Simulation summary

Formula, Symmetry, Case, Functional, Remark, Result, measured
iron fluoride (FeF2), #60, "(010) surface, 11.5 Å thick film", r2SCAN, not the ground state, maximum local spin moment 3.624 μ_B, -
Fe-Co compound Fe3Co5, #156, -, HSE06, doubtful: it includes the strain energy of another functional's geometry, formation energy from the elements 0.19 eV atom⁻¹, -
Ni-Sn compound Ni3Sn2, #166, -, r2SCAN, -, volume 15.4 Å3/atom, -
Te(001), #221, 16.2 Å thick film, r2SCAN, -, workfunction 4.75 eV, Te (P3121): work function = 4.73 eV (thermal work function)
barium indium gallium germanide (BaInGa2Ge), #5, "(100) surface, 4.8 Å thick film", mBEEF, -, workfunction 3.86 eV, -
rhombohedral CrCl3, R-3, "sheet, 2 layers", rev-vdW-DF2, -, cleavage energy 0.23 J/m², -
Hg2Cd3STe4, #1, -, r²SCAN+SOC, doubtful: it includes the strain energy of another functional's geometry, formation energy from the elements -0.45 eV atom⁻¹, -
V, -, "slab model of the (111) surface, ≈8 Å thick, V → Ta substitution at the outermost V sites", rVV10+SOC, -, theoretical E_g 0.00 eV, -
Ca-Cu-Zn compound CaCu4Zn2, #139, -, r2SCAN, -, volume 14.6 Å3/atom, -
ordered Na0.25Li0.75N3, #12, -, PBEsol, doubtful: the cell isn't fully relaxed, CBM effective mass 1.22 m0, -
Ir-Pt-Ni-Al compound IrPtNi2Al4, #12, -, PBEsol, -, volume 12.9 Å3/atom, -
Ni-Pt compound Ni3Pt, #194, -, BEEF-vdW, -, volume 12.4 Å3/atom, -
ZrTiCN, #160, "neutral titanium vacancy, 28-atom supercell, referenced to the pure elements", MS2, doubtful: it includes the strain energy of another functional's geometry, formation enthalpy 5.94 eV, -
titanium telluride (TiTe2), #166, "neutral tellurium vacancy, 36 atoms per supercell", HSE12s, -, N(E) within ~0.4 eV of E_F 0.365 states/eV per atom, -
TlCaTeI, #160, "neutral tellurium vacancy, 28 atoms per supercell", rVV10, -, theoretical widest band gap in the vicinity of the Fermi level 1.175 eV; theoretical occupied-unoccupied gap 0.765 eV, -
ordered Sc0.875Ga0.125N, #12, "neutral gallium antisite on the scandium site (site 3 of 4), 32 atoms per supercell", r2SCAN, -, theoretical widest band gap in the vicinity of the Fermi level 0.846 eV; theoretical occupied-unoccupied gap 0.846 eV, -
BaZn2Al5, Immm, -, PET-MAD-S 1.6 (machine-learned potential), without LO-TO splitting, highest Γ-point phonon frequency 365 cm-1, -
ordered CdSe0.25Te0.75, #7, -, HSE06, -, theoretical widest band gap in the vicinity of the Fermi level 1.405 eV; theoretical occupied-unoccupied gap 1.405 eV, -
barium scandium ruthenium oxide (Ba3ScRu2O9), #164, "lanthanum substitutional on barium (site 1 of 2), substituted fraction x = 1/6", PET-OMat-S (machine-learned potential), -, substitution energy -1.83 eV, -
Sc2Zr2N3, C2/m, -, r2SCAN, -, theoretical E_g 0.00 eV, -
Pd-Ag-Zn compound Pd8AgZn2, #12, "(100) surface, 6.5 Å thick film", LDA, "doubtful: the average over energy may be far from the value at the Fermi level itself, and can even change the other way", N(E) within ~0.2 eV of E_F 0.936 states/eV per atom, -
Zr2N, P-3m1, -, r2SCAN, -, a 3.288 Å; lattice parameter c 5.259 Å; calculated density 6.627 g/cm3; mean NN distance 2.281 Å; shortest interatomic distance 2.281 Å, -
Co-Zn compound Co3Zn, #123, "(110) surface, 3.6 Å thick film", PBEsol+SOC, -, workfunction 4.55 eV, -
scandium iridium antimonide (Sc6IrSb2), #157, "neutral antimony antisite on the scandium site (11-fold site), 27-atom supercell, referenced to the pure elements", HSE06, doubtful: it includes the strain energy of another functional's geometry, formation enthalpy 0.38 eV, -